{"compound": "ordered Ta2Ga0.5Al0.5C", "space_group": "P-6m2", "method": "PET-OMAD-S (machine-learned potential)", "remark": "without LO-TO splitting", "highest Γ-point phonon frequency [cm⁻¹]": 680}
{"compound": "YScZnIn", "space_group": "F-43m", "method": "PBEsol", "remark": "without LO-TO splitting", "highest Γ-point phonon frequency [cm⁻¹]": 185}
{"compound": "LiCaCoH6", "space_group": "F-43m", "method": "MACE-MPA-0+D3(BJ) (machine-learned potential)", "remark": "without LO-TO splitting", "highest Γ-point phonon frequency [cm⁻¹]": 1871}
{"compound": "Sr4PbSe5", "space_group": "I4/m", "method": "PBEsol", "remark": "without LO-TO splitting", "highest Γ-point phonon frequency [cm⁻¹]": 149}